Relaxed structures from a DFT study of the reaction Cu(acac)2* → Cu(CH3C(O)CHC(CH2)O)(acac)* + H* on Al-terminated θ-CuAl2(001) precovered with 2.7 CH3CH(CH2)CH3 per nm²

They can include metastable forms and reference structures, such as a clean host or a free molecule. Learned potentials proposed many of the starting structures, and made any amorphous part.

A slab (Al80C20Cu30H45), relaxed in rev-vdW-DF2 with the first 60 atoms held:
175
Lattice="13.5152 0 0 0 13.5152 0 0 0 25" pbc="T T F"
Al 2.275 0.068 6
Al 5.474 0.428 6
Al 13.447 2.275 6
Al 3.131 2.635 6
Al 7.681 2.771 6
Al 10.88 3.131 6
Al 5.338 4.978 6
Al 8.537 5.338 6
Al 13.087 5.474 6
Al 2.771 5.834 6
Al 10.744 7.681 6
Al 0.428 8.041 6
Al 4.978 8.177 6
Al 8.177 8.537 6
Al 2.635 10.384 6
Al 5.834 10.744 6
Al 10.384 10.88 6
Al 0.068 11.24 6
Al 8.041 13.087 6
Al 11.24 13.447 6
Cu 0 0 7.218
Cu 9.461 1.352 7.218
Cu 5.406 2.703 7.218
Cu 1.352 4.055 7.218
Cu 10.812 5.406 7.218
Cu 6.758 6.758 7.218
Cu 2.703 8.109 7.218
Cu 12.164 9.461 7.218
Cu 8.109 10.812 7.218
Cu 4.055 12.164 7.218
Al 3.987 0.924 8.435
Al 7.186 1.284 8.435
Al 11.736 1.419 8.435
Al 1.419 1.779 8.435
Al 9.393 3.627 8.435
Al 12.591 3.987 8.435
Al 3.627 4.122 8.435
Al 6.826 4.482 8.435
Al 1.284 6.33 8.435
Al 4.482 6.69 8.435
Al 9.033 6.826 8.435
Al 12.232 7.186 8.435
Al 6.69 9.033 8.435
Al 9.889 9.393 8.435
Al 0.924 9.529 8.435
Al 4.122 9.889 8.435
Al 12.096 11.736 8.435
Al 1.779 12.096 8.435
Al 6.33 12.232 8.435
Al 9.529 12.591 8.435
Cu 0 0 9.653
Cu 9.461 1.352 9.653
Cu 5.406 2.703 9.653
Cu 1.352 4.055 9.653
Cu 10.812 5.406 9.653
Cu 6.758 6.758 9.653
Cu 2.703 8.109 9.653
Cu 12.164 9.461 9.653
Cu 8.109 10.812 9.653
Cu 4.055 12.164 9.653
Al 2.306 0.163 10.702
Al 5.003 8.197 10.75
Al 5.531 0.439 10.806
Al 13.365 2.315 10.773
Al 3.151 2.68 10.835
Al 5.351 4.985 10.846
Al 8.535 5.265 10.758
Al 13.093 5.55 10.786
Al 2.795 5.856 10.814
Al 0.428 8.075 10.819
Al 5.851 10.72 10.789
Al 10.38 10.887 10.79
Al 8.034 13.1 10.787
Al 11.197 13.428 10.802
Al 7.666 2.718 10.862
Al 10.787 3.154 10.906
Al 10.778 7.664 10.881
Al 8.181 8.521 10.862
Al 2.624 10.379 10.89
Al 0.089 11.206 10.882
Cu 5.416 2.719 12.144
Cu 1.369 4.088 12.122
Cu 6.779 6.755 12.129
Cu 2.717 8.146 12.115
Cu 8.074 10.752 12.128
Cu 4.119 12.136 12.117
Cu 13.467 13.508 12.117
Cu 9.388 1.386 12.192
Cu 10.828 5.394 12.153
Cu 12.186 9.438 12.157
Al 1.837 12.215 12.943
Al 3.936 0.928 13.035
Al 11.742 1.47 13.027
Al 1.437 1.777 13.048
Al 12.619 3.954 13.041
Al 7.124 4.412 12.997
Al 1.1 6.428 12.977
Al 9.884 9.332 13.031
Al 4.449 9.766 12.977
Al 11.887 11.765 13.04
Al 6.431 12.406 12.999
Al 3.668 4.288 13.067
Al 4.518 6.763 13.102
Al 9.051 6.8 13.053
Al 9.397 12.611 13.136
Al 0.88 9.338 13.313
Al 12.018 7.224 13.542
Al 7.17 1.535 13.557
Al 9.719 3.526 13.617
Al 6.962 8.876 13.582
H 3.193 10.492 15.055
H 0.642 11.152 15.125
H 4.488 2.699 15.218
C 1.061 10.126 15.18
H 10.818 0.993 15.371
H 0.072 5.131 15.406
H 6.11 6.397 15.531
C 6.983 1.5 15.575
C 9.901 3.635 15.627
H 8.525 7.065 15.6
C 11.835 7.293 15.559
H 2.853 8.036 15.559
C 7.366 8.896 15.566
H 8.152 9.666 15.691
H 6.423 0.569 15.794
H 10.002 4.726 15.799
H 11.456 8.309 15.784
H 0.355 9.579 15.832
C 2.454 10.174 15.829
H 8.01 1.309 15.935
H 6.706 3.62 15.931
H 11.038 6.6 15.889
H 0.433 7.577 15.888
H 11.966 3.159 16.027
H 8.902 3.377 16.017
H 6.468 9.302 16.072
C 4.825 2.651 16.267
C 7.795 7.595 16.26
C 2.904 8.806 16.346
C 10.841 1.381 16.406
C 6.351 2.661 16.362
C 10.975 2.904 16.449
C 0.004 5.567 16.42
C 13.116 7.04 16.375
C 6.613 6.65 16.481
H 2.276 12.228 16.557
H 4.415 1.724 16.704
H 3.943 8.847 16.711
H 4.381 3.507 16.801
H 11.679 0.89 16.925
H 9.906 1.051 16.888
H 0.991 5.439 16.894
C 2.522 11.225 16.942
H 12.79 4.977 16.99
H 6.937 5.708 16.95
H 5.864 7.119 17.141
H 2.265 8.479 17.182
H 9.402 8.5 17.432
H 3.528 11.269 17.39
C 8.517 7.865 17.585
H 1.803 10.986 17.743
C 6.764 2.627 17.839
C 12.977 7.584 17.803
H 12.769 8.666 17.8
C 10.947 3.367 17.915
H 7.856 2.686 17.954
H 10.991 4.463 17.995
H 8.848 6.926 18.059
H 6.428 1.686 18.306
H 12.141 7.087 18.323
H 7.844 8.383 18.288
H 10.014 3.04 18.401
H 6.317 3.463 18.401
H 0.376 7.412 18.394
H 11.789 2.946 18.488
